Simulation summary

## gas-phase silylation reaction MoCl₄ + SiHCl₃ → Mo(SiCl₃)Cl₃ + HCl
transition-state theory with Eckart tunneling on ωB97M-V//ωB97X-D3(BJ) (ωB97X-V for some structures) results
remark: not checked against measurements
log10 of the per-collision reaction probability at 100 °C in the high-pressure limit: -27.2
log10 of the per-collision reaction probability at 200 °C in the high-pressure limit: -22.5
log10 of the per-collision reaction probability at 300 °C in the high-pressure limit: -19.4
log10 of the per-collision reaction probability at 400 °C in the high-pressure limit: -17.3

## amorphous SiO₂ (OH/Si = 1/6, modeled as Si₃₆O₇₅H₆), one N2 molecule, in the ring of 7 Si and 7 O forming one cell's limiting constriction, whose centre lies 2.01 Å from the nearest atom of the undistorted network, shortest contact 2.50 Å for N···O
r2SCAN+rVV10 results
remark: not checked against measurements; the glass is a bond-switching model
overall permeation barrier along the optimal minimum-energy path (MEP) through the glass, referenced to the isolated gas species: 1.11 eV
Ea for diffusion (highest transition state on the easiest route through the glass vs. the most stable site): 1.37 eV
zero-point energy correction to the permeation barrier: 0.06 eV

## the reactant complex of the gas-phase abstraction WO2Cl2 + SiH3 → WO2Cl + SiH3Cl, doublet
ωB97M-V//ωB97X-D3(BJ) results
remark: not checked against measurements; strong spin-orbit coupling is left out
298 K enthalpy referenced to the isolated reactants: -26.1 kJ mol⁻¹

## selenium-doped InAs (F-43m) with a dopant concentration of 6.6×10²⁰ atoms/cm³ (3.7% of the arsenic replaced), ordered doping with neutral centers, lattice parameters constrained to undoped r2SCAN+rVV10 values, excluding spin-orbit coupling
TASK on r2SCAN geometries results
remark: the same calculation in HSE06 missed its lab check
theoretical doping-induced band gap change between the host-like band edges: -0.028 eV

## amorphous 1:4:1 indium-gallium-zinc oxide, H atom (neighbours Ga at 1.62 Å (which has 3 O), Ga at 1.81 Å (4 O); nearest O at 2.55 and 2.64 Å; H at 2.25 Å) at an O vacancy holding two H (charge +1; as two H on metals; the missing O was bonded to 3 Ga and 1 Zn; nearest metals Ga at 1.8 Å, Ga at 2.0 Å, Ga at 2.4 Å, Zn at 2.5 Å and Ga at 3.5 Å)
DFT (r2SCAN) results
remark: a learned potential made the glass; the structure isn't a minimum in HSE06; this form is never the stable one in HSE06
integrated s spin density within the atom's PAW sphere: 0.007 electrons

## Σ57 (445)[1-10] symmetric tilt grain boundary in CsCl-type RuAl
DFT (PBEsol) results
remark: not checked against measurements
γGB: 1.632 J/m2

## the gas-phase ion-pair formation e⁻ + EtCp → C7H8⁺ (SMILES CCC1=CC=C[C]1) + H⁻ + e⁻, parent molecule: ethylcyclopentadienyl radical
PBE0-D3(BJ)//ωB97X-D3(BJ) results
remark: not checked against measurements; a ground state's spin is unsure
thermochemical threshold at 0 K: 12.12 eV

## polar orthorhombic (Pca21) HfO₂ with Ba on 3.12% of the cation sites and Nb on 6.25% of the cation sites, fully relaxed, one Hf₂₉Nb₂BaO₆₄ special quasirandom structure (SQS), single-domain, x_1 along the long axis and x_3 along P, with P referenced to fluorite
r2SCAN+rVV10 results
remark: not checked against measurements
piezoelectric modulus d33: -2.3 pm/V
piezoelectric modulus d31: -3.8 pm/V
piezoelectric modulus d32: -1.8 pm/V
piezoelectric modulus d15: -2.3 pm/V
piezoelectric modulus d24: 8.5 pm/V
effective piezoelectric coefficient d33,f of a clamped film along c: -4.10 pm/V